Q: What does DFT (PBEsol) give for Mg2AgInS4 (Cm) (remark: doubtful)?
A: The total (electronic + ionic) dielectric constant is 9.4.

Q: What does DFT (PBEsol) give for rocksalt SrS?
A: The total (electronic + ionic) dielectric constant is 11.5.
In the lab, it shows a static permittivity of 9.4.

Task: estimate the DFT (PBEsol) result for RbNaCuAs (P21/m) (remark: doubtful).
Answer: total (electronic + ionic) dielectric constant 13.3

Q: What does DFT (PBEsol) give for ZnAlPS (R3m)?
A: The total (electronic + ionic) dielectric constant is 9.9.

Task: estimate the DFT (PBEsol) result for In2GaAl2As5 (C2) (remark: doubtful).
Answer: total (electronic + ionic) dielectric constant 15.5

Task: estimate the DFT (PBEsol) result for CsNa2TaSeS3 (Cm).
Answer: total (electronic + ionic) dielectric constant 8.0

Q: What does DFT (PBEsol) give for BaB2GeO6 (R-3)?
A: The total (electronic + ionic) dielectric constant is 10.6.

Q: What does DFT (PBEsol) give for Sr2Te3Se3 (Cm) (remark: doubtful)?
A: The total (electronic + ionic) dielectric constant is 41.6.

Q: What does DFT (PBEsol) give for Yb2NbAsO8 (I-4m2)?
A: The total (electronic + ionic) dielectric constant is 11.7.

Q: What does DFT (PBEsol) give for MgAl2Se2S2 (C2)?
A: The total (electronic + ionic) dielectric constant is 7.8.

Q: What does DFT (PBEsol) give for Ga2AlP3 (I-4m2)?
A: The total (electronic + ionic) dielectric constant is 11.9.

Q: What does DFT (PBEsol) give for InSbO3 (R3m)?
A: The total (electronic + ionic) dielectric constant is 9.9.

Task: estimate the DFT (PBEsol) result for CsCl-type CsAu (Pm-3m) (remark: doubtful).
Answer: total (electronic + ionic) dielectric constant 9.7

Q: What does DFT (PBEsol) give for ScInN2 (P3m1) (remark: doubtful)?
A: The total (electronic + ionic) dielectric constant is 13.9.

Task: estimate the DFT (PBEsol) result for NaZnCdInS4 (Cm) (remark: doubtful).
Answer: total (electronic + ionic) dielectric constant 9.7

Q: What does DFT (PBEsol) give for Ag2Al2S2TeSe (P1) (remark: doubtful)?
A: The total (electronic + ionic) dielectric constant is 9.6.

Q: What does DFT (PBEsol) give for K2HfZrO6 (Cm)?
A: The total (electronic + ionic) dielectric constant is 12.4.

Task: estimate the r2SCAN+D3(BJ) result for Cu3Al2InSe6 (C2) (remark: doubtful).
Answer: total (electronic + ionic) dielectric constant 10.0

Task: estimate the DFT (PBEsol) result for BaSrCa2Sb2O (Imm2) (remark: doubtful: two programs disagree under PBEsol).
Answer: total (electronic + ionic) dielectric constant 20.6

Task: estimate the DFT (PBEsol) result for Ca2Zr3O8 (C2/m).
Answer: total (electronic + ionic) dielectric constant 16.2

Task: estimate the DFT (PBEsol) result for SnSi2GeSe8 (C2).
Answer: total (electronic + ionic) dielectric constant 10.7

Q: What does DFT (PBEsol) give for BeCd2HgTe4 (I-42m) (remark: doubtful)?
A: The total (electronic + ionic) dielectric constant is 14.0.

Task: estimate the DFT (PBEsol) result for Zn3CdHg2S6 (P1) (remark: doubtful).
Answer: total (electronic + ionic) dielectric constant 11.9

Q: What does DFT (PBEsol) give for NaLuPo2 (R-3m)?
A: The total (electronic + ionic) dielectric constant is 18.2.

Q: What does DFT (PBEsol) give for Ca4MgCdP2As2 (Cm)?
A: The total (electronic + ionic) dielectric constant is 16.9.

Task: estimate the DFT (PBEsol) result for Cs2K2CdP2 (R-3m) (remark: doubtful).
Answer: total (electronic + ionic) dielectric constant 8.7

Task: estimate the SG4 result for Cs2MgFeH6 (P-3m1).
Answer: total (electronic + ionic) dielectric constant 9.1

Q: What does DFT (PBEsol) give for KTlLiRhF6 (F-43m)?
A: The total (electronic + ionic) dielectric constant is 12.5.

Task: estimate the DFT (PBEsol) result for Cu2AgTaSSe3 (Cm).
Answer: total (electronic + ionic) dielectric constant 6.9

Q: What does DFT (PBEsol) give for Ag2TeI4 (I4/m)?
A: The total (electronic + ionic) dielectric constant is 11.5.

Q: What does DFT (PBEsol) give for Zn2SnGeO6 (R3)?
A: The total (electronic + ionic) dielectric constant is 17.0.

Q: What does DFT (PBEsol) give for RbBa2TaO5 (Immm)?
A: The total (electronic + ionic) dielectric constant is 28.8.